r²SCAN gives O trapped at a vacancy of Ti in titanium nitride (Fm-3m, #225) (O next to 3 Ti and 4 N) a minimum O-Ti distance of 1.92 Å, a minimum O-N distance of 2.11 Å and a distance from O to the nearest ideal Ti lattice site (vacant) of 1.30 Å.
r²SCAN+rVV10 predicts that Er-doped wurtzite GaN with Er on 4.17% of cation sites (stress-free, one quasi-random Ga46Er2N48 cell, single domain) has a clamped-ion piezoelectric stress constant e33 of -0.87 C m⁻², an e33 − e33^(0), with e33^(0) the clamped-ion term of 1.76 C m⁻² and a C33 at fixed internal atomic coordinates of 446 GPa.
r²SCAN+rVV10 predicts that the etch step (*O)2GeF2 + H2O(g) → (*O)GeF2(OH) + *OH (H2O breaking the Ge-O back bond; once the site has reacted with 1 HF; Ge in place of the reacting Si atom) on hydroxylated (101) face of α-cristobalite (SiO2) bearing 4.9 Q³ silanols per nm² (1.63 nm² cell) has a product Ge-O bond length (new bond) of 1.77 Å and a product O-H bond length (new bond) of 0.98 Å.
RPBE//r²SCAN+rVV10 gives the etch step *IrF4 + *F → IrF5(g) (the Ir is an adatom, and takes F from the terrace) on Ir(111) with its terrace covered by 1.0 F per nm² (1.02 nm² cell) (remark: not checked against measurements; a higher saddle may lie on the way; other bonds change too; the open-shell product is less sure) a maximum energy climb along the path through desorption, from any state to a later one of 2.04 eV.
ωB97M-V//ωB97X-D3(BJ) gives the gas-phase dissociation TiH2F⁺ (rearranged) → TiH2⁺ (rearranged) + F (remark: not checked against measurements; unsure, as CCSD(T) disagrees) an energy change on dissociation at 0 K of 5.66 eV.
RPBE//rev-vdW-DF2 gives CH3CH2OH(ads) → CH3CHOH(ads) + H(ads) on the Co(0001) surface (remark: not checked against measurements) a reaction energy at infinite separation of the adsorbed species of 0.51 eV.
B2GP-PLYP-D3(BJ)//ωB97X-D3(BJ) gives the gas-phase dissociative ionization e⁻ + MgBr(NH2) → Mg(NH2) + Br⁺ + 2 e⁻ (remark: not checked against measurements) a 0 K thermochemical threshold energy of 15.86 eV.
HSE06 on r²SCAN geometries gives an O atom (neighbours Ga at 1.81 Å (which has 4 O), Ga at 1.84 Å (4 O), In at 2.20 Å (6 O); 2.38 Å from the defect) at interstitial H (charge -1; as H on metal; nearest metals In at 1.7 Å, Ga at 2.5 Å, Ga at 2.6 Å, Ga at 3.3 Å and Ga at 3.3 Å) in amorphous In-Ga-Zn oxide (In:Ga:Zn = 2:2:1) (remark: such values missed their lab check; a learned potential made the glass; the structure isn't a minimum in HSE06; usually not the lowest form at this charge) a ¹⁷O quadrupole coupling C_Q (eQV_zz/h) of 6.08 MHz and an asymmetry parameter of the nuclear quadrupole interaction of 0.47.